Calculated properties

With MACE-MPA-0 (machine-learned potential), we obtain for FeHfGe (space group P6_3/mmc) a C44 of 36.39 GPa, a Poisson's ratio from the Hill-averaged bulk and shear moduli of 0.358, a polycrystalline longitudinal elastic wave velocity vl of 4.091 km s⁻¹, a speed of sound (shear waves, polycrystal) of 1.922 km s⁻¹ and a Debye temperature ΘD from the average sound velocity of 258.0 K. Calculations on RuTaLiSi (space group F-43m) with GGA-PBEsol yield a C44 of 138.5 GPa, a Poisson's ratio from the Hill-averaged bulk and shear moduli of 0.290, a polycrystalline longitudinal elastic wave velocity vl of 5.829 km s⁻¹, a speed of sound (shear waves, polycrystal) of 3.170 km s⁻¹ and a Debye temperature ΘD from the average sound velocity of 443.1 K. Calculations on InKC2O6 (space group R-3) with MACE-MPA-0+D3(BJ) (machine-learned potential) yield a C44 of 19.41 GPa, a Poisson's ratio from the Hill-averaged bulk and shear moduli of 0.306, a polycrystalline longitudinal elastic wave velocity vl of 5.069 km s⁻¹, a speed of sound (shear waves, polycrystal) of 2.679 km s⁻¹ and a Debye temperature ΘD from the average sound velocity of 374.0 K. Calculations on Ti3MoRh2 (space group P-3m1) with MACE-MPA-0 (machine-learned potential) yield a C44 of 80.49 GPa, a Poisson's ratio from the Hill-averaged bulk and shear moduli of 0.349, a polycrystalline longitudinal elastic wave velocity vl of 6.114 km s⁻¹, a speed of sound (shear waves, polycrystal) of 2.943 km s⁻¹ and a Debye temperature ΘD from the average sound velocity of 398.7 K.